Calculations on tetragonal Th$_4$Pd$_{15}$Tl (P4/m) with r²SCAN yield a mass per unit volume of 12.55 g/cc, an energy relative to competing phases of -7 meV/atom, a crystal binding energy relative to isolated atoms of 5.21 eV/atom and a total DOS at the Fermi energy of 0.11 per eV per atom. Calculations on Zn2PN3 (Cmc21) with r²SCAN+rVV10 yield a mass per unit volume of 5.44 g/cc, an energy relative to competing phases of -207 meV/atom and a crystal binding energy relative to isolated atoms of 4.15 eV/atom. With r²SCAN, we obtain for LaB3O6 (C2/c) a mass per unit volume of 4.21 g/cc, an energy relative to competing phases of 5 meV/atom and a crystal binding energy relative to isolated atoms of 6.90 eV/atom. Experiment gives it a density of 4.2 g/cm³ (single crystal, X-ray density, X-ray diffraction). Calculations on monoclinic La$_3$Ag$_8$Al$_3$ (C2/m) with r²SCAN yield a mass per unit volume of 7.49 g/cc, an energy relative to competing phases of 30 meV/atom, a crystal binding energy relative to isolated atoms of 3.56 eV/atom and a total DOS at the Fermi energy of 0.59 per eV per atom. Calculations on monoclinic K$_{16}$Si$_7$CSe$_8$S$_{16}$ (Cm) with r²SCAN+rVV10 yield a mass per unit volume of 2.48 g/cc, an energy relative to competing phases of 58 meV/atom and a crystal binding energy relative to isolated atoms of 3.79 eV/atom. With r²SCAN+rVV10, we obtain for hexagonal La$_3$AgSiS$_7$ (P6$_3$) a mass per unit volume of 4.72 g/cc, an energy relative to competing phases of -34 meV/atom and a crystal binding energy relative to isolated atoms of 5.38 eV/atom. With r²SCAN+U, we obtain for trigonal Ga$_4$V$_2$O$_9$ (P$\bar{3}$c1) a mass per unit volume of 5.89 g/cc and an energy relative to competing phases of 41 meV/atom. Calculations on tetragonal UNiAs$_2$ (P4/nmm) with r²SCAN yield a mass per unit volume of 10.14 g/cc, an energy relative to competing phases of 20 meV/atom, a crystal binding energy relative to isolated atoms of 4.73 eV/atom and a total DOS at the Fermi energy of 0.58 per eV per atom.